DFT results

| Formula | System | Method | Remark | O K-edge XANES onset energy at σ = 0.25 Mb [eV] | Center of gravity of the O K-edge absorption from 528 to 548 eV [eV] | Oxygen K-edge absorption peak energy (1st of 3 peaks) [eV] | Energy of the 2nd of 3 peaks in the O K-edge XANES [eV] | O K-edge XAS peak energy E_peak (3rd of 3) [eV] |
|---|---|---|---|---|---|---|---|---|
| a-InGaZnO4 (cooling rate 3 K/ps) | O atom (neighbours Ga at 1.85 Å (which has 5 O), Zn at 2.08 Å (4 O), In at 2.16 Å (6 O), In at 2.19 Å (6 O)), defect-free, melt-quenched sample 4, broadened by 1 eV, energy scale aligned to the experimental peak of ZnO | r²SCAN with a full core hole | such values missed their lab check; a learned potential made the glass | 532.63 | 538.62 | 535.1 | 539.9 | 543.7 |